Calculated properties

α-cristobalite SiO₂(101) bearing 4.9 single silanols per nm² plus 2.5 added HCl per nm², one impact of a neutral 50 eV Ar atom, incident along the normal, aimed at a point 0.1 Å from the highest Si atom, on a line that passes 1.16 Å from H 0.5 Å above the top and 0.81 Å from O 0.1 Å below the top, slab at 0 K; r²SCAN molecular dynamics (remark: the slab is thin for this impact; one trajectory, not a mean); max. Ar depth relative to the highest host atom (positive below, negative above) 0.61 Å